Formula; Space group; Case; Method; Remark; Result; experimental value
FeNi8; I4/mmm; -; PBEsol+DMFT at 600 K with a fixed double counting, paramagnetic; -; "PM-state E_gap (DMFT) 0.0 eV; maximum root-mean-square z component of the instantaneous local moment in DMFT 2.76 μB; maximum single-axis long-lived local moment of the paramagnetic phase from DMFT 2.53 μB"; -
Mn2CoSn; Imm2; -; PBEsol+DMFT at 600 K with a fixed double counting, paramagnetic; -; "PM-state E_gap (DMFT) 0.0 eV; maximum root-mean-square z component of the instantaneous local moment in DMFT 3.54 μB; long-time μ_loc (DMFT) 3.36 μB"; -
CaHoNi2As2; P63/mmc; -; r²SCAN+DMFT at 600 K with a fixed double counting, paramagnetic; "4f levels left out; 4f moments left out"; "PM-state E_gap (DMFT) 0.0 eV; DMFT mass renormalization 1.20; Sommerfeld coefficient γ per formula unit from DMFT 4.5 mJ/(mol K²); maximum root-mean-square z component of the instantaneous local moment in DMFT 0.92 μB; maximum single-axis long-lived local moment of the paramagnetic phase from DMFT 0.00 μB"; -
Fe3Pt; Fm-3m; -; r²SCAN+DMFT at 600 K with a fixed double counting, paramagnetic; -; "PM-state E_gap (DMFT) 0.0 eV; maximum root-mean-square z component of the instantaneous local moment in DMFT 2.70 μB; maximum single-axis long-lived local moment of the paramagnetic phase from DMFT 2.44 μB"; -
GdNi4B; P6/mmm; -; PBEsol+DMFT at 600 K with a fixed double counting, paramagnetic; -; "PM-state E_gap (DMFT) 0.0 eV; DMFT mass renormalization 1.31; Sommerfeld coefficient γ per formula unit from DMFT 6.1 mJ/(mol K²); maximum root-mean-square z component of the instantaneous local moment in DMFT 1.04 μB; maximum single-axis long-lived local moment of the paramagnetic phase from DMFT 0.09 μB"; -
Ca2CoGa4Ge2; I4/mmm; -; r²SCAN+DMFT at 600 K with a fixed double counting, paramagnetic; -; "PM-state E_gap (DMFT) 0.0 eV; DMFT mass renormalization 1.05; Sommerfeld coefficient γ per formula unit from DMFT 6.2 mJ/(mol K²); maximum root-mean-square z component of the instantaneous local moment in DMFT 1.34 μB; maximum single-axis long-lived local moment of the paramagnetic phase from DMFT 0.00 μB"; -
TaNb2C2; R-3m; -; PBEsol+DMFT at 600 K with a fixed double counting, paramagnetic; -; "PM-state E_gap (DMFT) 0.0 eV; DMFT mass renormalization 1.06; Sommerfeld coefficient γ per formula unit from DMFT 4.3 mJ/(mol K²); instantaneous local moment (DFT+DMFT) 1.679 μB; long-time μ_loc (DMFT) 0.08 μB"; -
Hf3TiN2; Amm2; -; PBEsol+DMFT at 600 K with a fixed double counting, paramagnetic; -; "PM-state E_gap (DMFT) 0.0 eV; DMFT mass renormalization 1.10; Sommerfeld coefficient γ per formula unit from DMFT 6.9 mJ/(mol K²); instantaneous local moment (DFT+DMFT) 1.556 μB; long-time μ_loc (DMFT) 0.10 μB"; -
HfTi3As2; I4mm; -; PBEsol+DMFT at 600 K with a fixed double counting, paramagnetic; -; "PM-state E_gap (DMFT) 0.0 eV; DMFT mass renormalization 1.25; Sommerfeld coefficient γ per formula unit from DMFT 10.0 mJ/(mol K²); maximum root-mean-square z component of the instantaneous local moment in DMFT 1.65 μB; maximum single-axis long-lived local moment of the paramagnetic phase from DMFT 0.20 μB"; -
CaCuO2; P4/mmm; u: 14.0, double counting: following, bands: pbesol, kelvin: 600; PBEsol+DMFT at 600 K with U = 14 eV, paramagnetic; -; "PM-state E_gap (DMFT) 1.7 eV; maximum single-axis long-lived local moment of the paramagnetic phase from DMFT 0.86 μB; maximum root-mean-square z component of the instantaneous local moment in DMFT 0.953 μB"; CaCuO2 (P4/mmm): band gap 1.5 eV
Rh2NiSn; Fm-3m; u: 5.0, double counting: fixed, bands: pbesol, kelvin: 600; PBEsol+DMFT at 600 K with U = 5 eV and a fixed double counting, paramagnetic; -; "PM-state E_gap (DMFT) 0.0 eV; DMFT mass renormalization 1.68; Sommerfeld coefficient γ per formula unit from DMFT 34.2 mJ/(mol K²); maximum single-axis long-lived local moment of the paramagnetic phase from DMFT 0.50 μB; maximum root-mean-square z component of the instantaneous local moment in DMFT 1.16 μB"; -
ErCoIn5; P4/mmm; -; r²SCAN+DMFT at 600 K with a fixed double counting, paramagnetic; "4f levels left out; 4f moments left out"; "PM-state E_gap (DMFT) 0.0 eV; DMFT mass renormalization 1.17; Sommerfeld coefficient γ per formula unit from DMFT 6.1 mJ/(mol K²); instantaneous local moment (DFT+DMFT) 1.373 μB; long-time μ_loc (DMFT) 0.12 μB"; -
Sc2V2C3; P4/mmm; double counting: fixed, bands: r2scan, kelvin: 600; r²SCAN+DMFT at 600 K with a fixed double counting, paramagnetic; -; "PM-state E_gap (DMFT) 0.0 eV; DMFT mass renormalization 1.20; long-time μ_loc (DMFT) 0.20 μB; instantaneous local moment (DFT+DMFT) 1.814 μB"; -
Fe4Ni; Fmmm; -; r²SCAN+DMFT at 600 K with a fixed double counting, paramagnetic; -; "PM-state E_gap (DMFT) 0.0 eV; maximum root-mean-square z component of the instantaneous local moment in DMFT 2.44 μB; maximum single-axis long-lived local moment of the paramagnetic phase from DMFT 1.97 μB"; -
Ti4MoC5; P63/mmc; double counting: fixed, bands: pbesol, kelvin: 600; PBEsol+DMFT at 600 K with a fixed double counting, paramagnetic; -; "PM-state E_gap (DMFT) 0.0 eV; DMFT mass renormalization 1.07; Sommerfeld coefficient γ per formula unit from DMFT 3.0 mJ/(mol K²); long-time μ_loc (DMFT) 0.06 μB; instantaneous local moment (DFT+DMFT) 1.713 μB"; -
Lu2Co3Ru; R-3m; double counting: fixed, bands: pbesol, kelvin: 600; PBEsol+DMFT at 600 K with a fixed double counting, paramagnetic; -; "PM-state E_gap (DMFT) 0.0 eV; DMFT mass renormalization 1.59; Sommerfeld coefficient γ per formula unit from DMFT 30.4 mJ/(mol K²); long-time μ_loc (DMFT) 0.43 μB; instantaneous local moment (DFT+DMFT) 1.535 μB"; -
CaFe5As3; P21/m; -; r²SCAN+DMFT at 600 K with a fixed double counting, paramagnetic; -; "PM-state E_gap (DMFT) 0.0 eV; maximum root-mean-square z component of the instantaneous local moment in DMFT 2.51 μB; maximum single-axis long-lived local moment of the paramagnetic phase from DMFT 2.11 μB"; -
Ti3NbC4; Cmmm; -; r²SCAN+DMFT at 600 K with a fixed double counting, paramagnetic; -; "PM-state E_gap (DMFT) 0.0 eV; DMFT mass renormalization 1.06; Sommerfeld coefficient γ per formula unit from DMFT 4.2 mJ/(mol K²); maximum root-mean-square z component of the instantaneous local moment in DMFT 1.63 μB; maximum single-axis long-lived local moment of the paramagnetic phase from DMFT 0.05 μB"; -
Fe8Ga; R-3; double counting: fixed, bands: r2scan, kelvin: 600; r²SCAN+DMFT at 600 K with a fixed double counting, paramagnetic; -; "PM-state E_gap (DMFT) 0.0 eV; long-time μ_loc (DMFT) 1.81 μB; maximum root-mean-square z component of the instantaneous local moment in DMFT 2.35 μB"; -
V3W3Si2; R32; -; PBEsol+DMFT at 600 K with a fixed double counting, paramagnetic; -; "PM-state E_gap (DMFT) 0.0 eV; DMFT mass renormalization 1.13; Sommerfeld coefficient γ per formula unit from DMFT 8.5 mJ/(mol K²); instantaneous local moment (DFT+DMFT) 1.806 μB; long-time μ_loc (DMFT) 0.11 μB"; -
MnZn2Ga; P4/mmm; double counting: following, bands: r2scan, kelvin: 600; r²SCAN+DMFT at 600 K, paramagnetic; -; "PM-state E_gap (DMFT) 0.0 eV; maximum single-axis long-lived local moment of the paramagnetic phase from DMFT 3.02 μB; maximum root-mean-square z component of the instantaneous local moment in DMFT 3.32 μB"; -
ThCo2Sn2; P4/nmm; -; PBEsol+DMFT at 600 K with a fixed double counting, paramagnetic; -; "PM-state E_gap (DMFT) 0.0 eV; DMFT mass renormalization 1.50; Sommerfeld coefficient γ per formula unit from DMFT 21.7 mJ/(mol K²); maximum root-mean-square z component of the instantaneous local moment in DMFT 1.47 μB; maximum single-axis long-lived local moment of the paramagnetic phase from DMFT 0.50 μB"; -
MnAl6; Cmcm; -; PBEsol+DMFT at 600 K with a fixed double counting, paramagnetic; -; "PM-state E_gap (DMFT) 0.0 eV; DMFT mass renormalization 1.25; Sommerfeld coefficient γ per formula unit from DMFT 5.8 mJ/(mol K²); instantaneous local moment (DFT+DMFT) 1.918 μB; long-time μ_loc (DMFT) 0.28 μB"; band gap 0 eV (metallic, no gap)
LaNiGe3; I4mm; -; r²SCAN+DMFT at 600 K with a fixed double counting, paramagnetic; -; "PM-state E_gap (DMFT) 0.0 eV; DMFT mass renormalization 1.05; Sommerfeld coefficient γ per formula unit from DMFT 2.6 mJ/(mol K²); maximum root-mean-square z component of the instantaneous local moment in DMFT 0.98 μB; maximum single-axis long-lived local moment of the paramagnetic phase from DMFT 0.02 μB"; -